r2SCAN+rVV10 gives an O atom (in C2HF3O2; bonded to C, and to Si of the surface) of reacted CF3COOH (inserted into a surface Si-N bond) on amorphous Si2N2O with 1.7 NH2, 3.4 OH and 3.4 NH per nm² (coverage 0.85 per nm²) (remark: one small patch, and a learned potential made the glass; the surface is metastable, as it has a lower form; other products may be lower) a bond length O-C of 1.42 Å, a bond length O-Si (to the surface) of 1.64 Å and a height above the adsorbate-free surface's top heavy atom of -0.7 Å.
r2SCAN+rVV10 gives an isolated C atom on unsupported graphene with a DV defect (at the landing position) (remark: bonds of the sheet break open) a distance from the sheet's mid-plane of 0.00 Å, a Bader charge of C of 0.10 e, a magnetic moment in the PAW sphere of C of 0.60 μB, a shortest distance from the guest C to the sheet's C of 1.36 Å, a largest displacement of an atom of the sheet of 0.32 Å and a net spin moment of 2 μB.
r2SCAN on HSE06 geometries predicts that a S_Si-Ni_i pair in diamond cubic Si (charge +1, spin 1/2, about C1 symmetry, nucleus: Si with 4 Si at 2.34 to 2.36 Å, 7.01 Å from the atom with the most spin) (remark: the isotropic part lacks core polarization) has an isotropic ²⁹Si hyperfine coupling a of -15.0 MHz and an axial ²⁹Si hyperfine coupling b (A∥ = a + 2b) of -0.81 MHz.
optB88-vdW//rev-vdW-DF2 predicts that SiOC(CF3)(CHC(CF3)(O)) adsorbed on Ir(100) (remark: the same calculation in rev-vdW-DF2 missed its lab check; some starts fell apart, so it may be short-lived) has a formation energy (against H2O(g), CH4(g), SiH4(g), HF(g) and H2(g)) of 5.79 eV.
DFT-r2SCAN predicts that a regular O atom near the interface of Al2O3 on cation-terminated In0.5Ga0.5As(001) (1.5 Å into the amorphous Al2O3 from interface 2, the lower cation-terminated (001) face of In0.5Ga0.5As against Al2O3, total charge +1, reaction: H in a bond of the channel → H on the interface's O) (remark: one path at one site in one model; the bonds that change differ from those named; not checked against measurements) has a forward barrier of 0.90 eV.
r2SCAN+rVV10 gives a top Al atom (originally bonded to 6 F) carrying 2 OiPr (the surface has 2 F fewer) on sixfold-coordinated site on the α-AlF3 (01-12) surface (simulation cell with a 1.92 nm² cross-section parallel to the surface) (remark: a state may be metastable) a Bader charge of the Al atom of 2.64 e, a total Bader charge of the ligands of -1.61 e, an outward displacement of the Al atom of 0.05 Å, a length of the Al atom's shortest bond to the surface of 1.86 Å and a number of the Al atom's remaining bonds to the surface of 4.
r2SCAN+rVV10 predicts that hexafluorobutadiene adsorbed on hydroxylated bixbyite In2O3(111), with 3.4 bridging OH per nm² (coverage 0.56 per nm², intact) (remark: electrons probably enter the slab's conduction band, so it's sensitive to the cell and method; a lower structure may have been missed; a bond of the surface opens) has a net Bader charge on the adsorbate of 1.05 e and a vacuum level shift on adsorption of 0.17 eV.
r2SCAN+rVV10//rev-vdW-DF2 predicts that CHCHCCHC* dissociation to CHCHCCC* + H* on the CoSi2(110) surface exposing both Co and Si (remark: the same calculation in rev-vdW-DF2 missed its lab check) has an activation barrier from the adsorbed reactant of 1.07 eV.
DFT-r2SCAN gives a Ga atom (with a share of the trapped electrons; neighbours O at 1.95, 1.95 and 1.98 Å; nearest metal Zn at 2.56 Å; 1.46 Å from the defect) at an O vacancy with one H 2.6 Å away (charge -1; as H on metal; the missing O was bonded to 1 Ga and 3 Zn; the metals nearest to the vacant site are Ga at 1.5 Å, Zn at 1.7 Å, Zn at 1.8 Å, Zn at 3.0 Å and Ga at 3.3 Å) in amorphous In-Ga-Zn oxide (In:Ga:Zn = 1:3:2) (remark: a learned potential made the glass; metals trap two of the electrons, and in HSE06 such forms are almost never as stable as charge +1) a gain of s electrons in the atom's sphere (relative to the same atom without the defect) of 0.12.
r2SCAN ΔSCF on r2SCAN+rVV10 geometries predicts that a C atom (in C12H30N4W; bonded to N and 3 C; one of 2 alike) of reacted W(NtBu)2(NMe2)2 (split into C10H24N3W (on N and Ta) and C2H6N (on Ta)) on distorted form of the adsorbate-free c-TaN(100) surface (adsorbate coverage of 0.65 per nm²) (remark: not checked against measurements; the thin slab distorts; the surface is metastable, as it has a lower form; the slab is probably too thin, so it may be 0.4 eV off; other products may be lower; the hole is probably overscreened in this small cell) has a core-level C 1s binding-energy shift (relative to C bonded to N and 3 C in gaseous W(NtBu)2(NMe2)2, after adding the adsorbate-free surface's work function) of -1.02 eV and a final-state (screening) part of the C 1s shift (relative to C bonded to N and 3 C in gaseous W(NtBu)2(NMe2)2, after adding the adsorbate-free surface's work function) of -1.69 eV.
r2SCAN on HSE06 geometries gives a W_Hf-O_i pair in monoclinic HfO2 (P21/c, monoclinic) (charge +1, spin 1/2, about C1 symmetry, nucleus: O with 3 Hf at 2.03 to 2.17 Å, 2.58 Å from the atom with the most spin) (remark: this charge is never the stable one; in a test radical the isotropic part was over 25% off the all-electron value) an isotropic ¹⁷O hyperfine coupling a of -8.40 MHz and an axial ¹⁷O hyperfine coupling b (A∥ = a + 2b) of -5.60 MHz.
DFT-PBEsol predicts that Mn substituting for Co at the coincidence interface of Si-terminated CoSi2(111) with N-terminated wurtzite AlN(000-1) (solute coverage 1 atom per 1.10 nm², 9:13 coincidence cell, 13.9° rotation, AlN strained 0.7% and 0.7%) (remark: the same calculation in r2SCAN missed its lab check; an idealized interface, with no sites tried inside the AlN; the conductor would break within itself first) has a Rice-Wang change in the work of separation per solute atom (negative if embrittling) (solute on the CoSi2 fracture surface) of 0.92 eV.
r2SCAN on HSE06 geometries predicts that the point defect Cu_Si in 3C-CSi (3C polytype, charge -1, spin 1, about C3v symmetry, nucleus: C with 3 Si at 1.84 to 1.86 Å and 1 Cu at 2.02 Å, 2.02 Å from the atom with the most spin, mean of 3 alike) has a net spin on the atom (in its Voronoi cell) of 0.306 electrons.
r2SCAN+rVV10 gives Au/1T-ZrS2 monolayer (single adatom) (remark: this method missed its lab check on metal adatoms; may depend on the cell and k-mesh) an adsorption energy from the free atom (negative if bound) of -1.698 eV.
DFT-PBEsol gives the band of the rock of CH3 bonded to Hf (mixed with the motion of the slab's own bonds; 3 modes per cell) at the reacting site after the step O-H* + Hf(MeCp)2Me(OMe) → O-Hf(MeCp)Me(OMe)* + MeCpH on α-cristobalite SiO2(101) surface with 4.9 single silanol groups per nm² (cell covering 1.6 square nanometres) (remark: such values missed their lab check in r2SCAN+rVV10; the product may have lower forms; less sure, as it couples to atoms that were held) a harmonic wavenumber (intensity-weighted mean) of 530 cm-1.
DFT-r2SCAN predicts that the point defect Co_Al in rhombohedral AlLaO3 (total spin moment of 1 μB in the +1 charge state and 0 μB in the 0 charge state) (remark: such values missed their lab check) has an emission width at 0 K (electron capture at charge +1) of 0.48 eV.